{"formula": "LaCoSb₂", "sg": "P4/nmm", "xc": "HSE06", "density of states within about 0.2 eV of the Fermi level [states/eV per atom]": 0.275, "spin polarisation near the Fermi level [%]": 3.28, "largest spin moment on one atom [μB]": 1.903}